DFT results

## C16H32CoN2O16P4 (P-1, #2)
r2SCAN+rVV10 results
mean Bader basin volume (N): 12.4 Å³
mean Bader basin volume (H): 4.7 Å³
mean Bader basin volume (Co): 9.1 Å³
mean Bader basin volume (C): 10.4 Å³
mean Bader basin volume (P): 2.9 Å³
mean Bader basin volume (O): 16.8 Å³

## Cr2CoRh9 (P4/mmm)
DFT (r2SCAN) results
mean Bader basin volume (Cr): 9.6 Å³
mean Bader basin volume (Co): 10.2 Å³
mean Bader basin volume (Rh): 14.7 Å³

## V3C (Pmmn, #59)
DFT (r2SCAN) results
mean Bader basin volume (V): 11.8 Å³
mean Bader basin volume (C): 10.7 Å³

## LiNb7O12 (P2_1/c, #14)
DFT (r2SCAN) results
mean Bader basin volume (Li): 3.6 Å³
mean Bader basin volume (Nb): 11.3 Å³
mean Bader basin volume (O): 13.8 Å³

## PdSnTe (Pbca, #61)
DFT (r2SCAN) results
mean Bader basin volume (Pd): 20.2 Å³
mean Bader basin volume (Sn): 22.4 Å³
mean Bader basin volume (Te): 29.3 Å³

## MgNi15Ge4 (P4/mmm, #123)
DFT (r2SCAN) results
mean Bader basin volume (Mg): 4.7 Å³
mean Bader basin volume (Ni): 11.3 Å³
mean Bader basin volume (Ge): 12.3 Å³

## C14H16N4O4Sn (P-1, #2)
r2SCAN+rVV10 results
mean Bader basin volume (N): 10.5 Å³
mean Bader basin volume (H): 6.4 Å³
mean Bader basin volume (Sn): 12.3 Å³
mean Bader basin volume (C): 11.1 Å³
mean Bader basin volume (O): 14.2 Å³

## Cr5As4 (I4/m)
DFT (r2SCAN) results
mean Bader basin volume (Cr): 11.5 Å³
mean Bader basin volume (As): 23.5 Å³

## MoIr2 (Pnma, #62)
DFT (r2SCAN) results
mean Bader basin volume (Mo): 12.0 Å³
mean Bader basin volume (Ir): 15.8 Å³

## Zn3Mn3O8 (C2/m, #12)
r2SCAN+U results
mean Bader basin volume (Zn): 10.0 Å³
mean Bader basin volume (Mn): 7.4 Å³
mean Bader basin volume (O): 11.9 Å³

## Mg4Al3 (P63/m)
DFT (r2SCAN) results
mean Bader basin volume (Mg): 8.3 Å³
mean Bader basin volume (Al): 34.2 Å³

## PdPt2Zn (P2_1/m, #11)
DFT (r2SCAN) results
mean Bader basin volume (Pd): 15.0 Å³
mean Bader basin volume (Pt): 16.7 Å³
mean Bader basin volume (Zn): 10.5 Å³

## La2ScPd9 (P4/mmm, #123)
DFT (r2SCAN) results
mean Bader basin volume (La): 18.0 Å³
mean Bader basin volume (Sc): 10.1 Å³
mean Bader basin volume (Pd): 18.3 Å³

## ScVP (P4/nmm, #129)
DFT (r2SCAN) results
mean Bader basin volume (Sc): 11.5 Å³
mean Bader basin volume (V): 11.6 Å³
mean Bader basin volume (P): 22.8 Å³

## RaCaSn (Pnma, #62)
DFT (r2SCAN) results
mean Bader basin volume (Ra): 38.4 Å³
mean Bader basin volume (Ca): 18.0 Å³
mean Bader basin volume (Sn): 63.7 Å³

## Sr3Ag (Pnma, #62)
DFT (r2SCAN) results
mean Bader basin volume (Sr): 35.5 Å³
mean Bader basin volume (Ag): 65.5 Å³

## RbGdSiS4 (Pnma)
r2SCAN+rVV10 results
mean Bader basin volume (Rb): 28.1 Å³
mean Bader basin volume (Gd): 16.8 Å³
mean Bader basin volume (Si): 5.3 Å³
mean Bader basin volume (S): 31.5 Å³

## K2SrP2O6 (C2/m, #12)
DFT (r2SCAN) results
mean Bader basin volume (K): 19.5 Å³
mean Bader basin volume (Sr): 17.0 Å³
mean Bader basin volume (P): 5.5 Å³
mean Bader basin volume (O): 17.9 Å³

## CaMg30ZnO32 (P4/mmm, #123)
DFT (r2SCAN) results
mean Bader basin volume (Ca): 9.8 Å³
mean Bader basin volume (Mg): 4.5 Å³
mean Bader basin volume (Zn): 8.4 Å³
mean Bader basin volume (O): 14.1 Å³

## TaMo6 (R-3, #148)
DFT (r2SCAN) results
mean Bader basin volume (Ta): 15.2 Å³
mean Bader basin volume (Mo): 16.0 Å³

## Mn2Pd3Pt3 (Pmmm)
DFT (r2SCAN) results
mean Bader basin volume (Mn): 10.1 Å³
mean Bader basin volume (Pd): 15.2 Å³
mean Bader basin volume (Pt): 17.7 Å³

## TmCuSb2 (P4/nmm, #129)
DFT (r2SCAN) results
mean Bader basin volume (Tm): 16.3 Å³
mean Bader basin volume (Cu): 14.9 Å³
mean Bader basin volume (Sb): 28.8 Å³

## Pd2GaBi (Pmmn, #59)
DFT (r2SCAN) results
mean Bader basin volume (Pd): 19.0 Å³
mean Bader basin volume (Ga): 14.1 Å³
mean Bader basin volume (Bi): 25.0 Å³

## Mg2MnPd3 (C2/m, #12)
DFT (r2SCAN) results
mean Bader basin volume (Mg): 5.4 Å³
mean Bader basin volume (Mn): 12.4 Å³
mean Bader basin volume (Pd): 23.1 Å³